According to MACE-MPA-0+D3(BJ) (machine-learned potential), N_i× in InGa3Al2N6 in P3m1 (pure-element reservoirs, 36-atom supercell) (remark: doubtful) has a defect formation enthalpy ΔHf of 3.02 eV. At the DFT-PBEsol level, Mo_Si× in β-MoSi2 (Mo-rich case, periodic cell with 27 atoms) shows a defect formation enthalpy ΔHf of 2.19 eV. At the PET-OMat-S (machine-learned potential) level, a neutral Ta vacancy in TaC in P63/mmc (32-atom cell, C-rich) shows a defect formation enthalpy ΔHf of 2.93 eV. At the MACE-MPA-0 (machine-learned potential) level, Va_O× in α-quartz SiO2 in P3_221 (O-rich case, periodic cell with 27 atoms) shows a defect formation enthalpy ΔHf of 6.00 eV. At the DFT-r2SCAN level, Mo_i× in WMoSe2Te2 in P3m1 (pure-element reservoirs, 24-atom supercell) (remark: doubtful: it includes the strain energy of another functional's geometry) shows a defect formation enthalpy ΔHf of 4.90 eV. According to DFT (LDA), Va_Bi× in Laves phase KBi2 (Bi-rich case, periodic cell with 24 atoms) (remark: doubtful: it includes the strain energy of another functional's geometry) has a defect formation enthalpy ΔHf of 1.14 eV. According to DFT-PBE, Ga_In× (site 3 of 3) in InGaP2 in P3m1 (pure-element reservoirs, 36-atom supercell) has a defect formation enthalpy ΔHf of -0.46 eV. At the rSCAN level, Va_Si× (site 3 of 6) in Si6Ge5Sn in P1 (pure-element reservoirs, 24-atom supercell) (remark: doubtful: it includes the strain energy of another functional's geometry) shows a defect formation enthalpy ΔHf of 2.05 eV. At the optB88-vdW level, Va_Te× (next to 3 Sc) in a sheet of ScSbSeTe2 (pure-element reservoirs, 35-atom supercell) (remark: doubtful: it includes the strain energy of another functional's geometry) shows a defect formation enthalpy ΔHf of 2.69 eV. According to DFT-PBEsol, Va_Ni× in Ni3RuSi8 in Pm-3m (pure-element reservoirs, 24-atom supercell) has a defect formation enthalpy ΔHf of 2.46 eV. According to PW91, Va_Sc× (3-fold site) in Sc2CSe in R3m (pure-element reservoirs, 28-atom supercell) (remark: doubtful: it includes the strain energy of another functional's geometry) has a defect formation enthalpy ΔHf of 1.22 eV. At the optB88-vdW level, Ta_i× in TaNbO5 in Pm (pure-element reservoirs, 28-atom supercell) (remark: doubtful: it includes the strain energy of another functional's geometry) shows a defect formation enthalpy ΔHf of 0.78 eV.